{"compound": "reaction SiH3N(CH3)2* → SiH2N(CH3)2* + H* on Si-terminated CoSi2(111) precovered with 3.4 acac per nm²", "system": "1.49 nm² cell, acac: acetylacetonate", "method": "r²SCAN+rVV10//rev-vdW-DF2", "remark": "the same calculation in rev-vdW-DF2 missed its lab check on clean surfaces' barriers; the layer has a lower arrangement that the search missed; the surface itself rearranges; counts from the reactant's rearranged layer; the top may be too high, as its layer is in a higher form than the reactant's; the clean surface was searched harder than the layer; it binds differently on the clean surface; the clean surface's cell may differ in width; the clean surface's value is doubtful", "energy of the transition state less that on the clean surface, both relative to the gas [eV]": 1.99}
{"compound": "uncovered (0001) face of cobalt", "system": "surface Co atom (bonded to 9 Co, and to F of the adsorbate; level with the adsorbate-free surface's top heavy atom; one of 7 alike) beside the adsorbed product of the step WF6 → WF5* + F*, areal coverage of 1.19 per square nanometer", "method": "RPBE ΔSCF on r²SCAN+rVV10 geometries", "remark": "its lab check passed, but had no case like this; its calibration, in a metal, may not carry over; the product may have lower forms; about the mean of a spin-split line", "core-level Co 2p3/2 binding energy (from the Fermi level, calibrated to one measured line) [eV]": 778.10}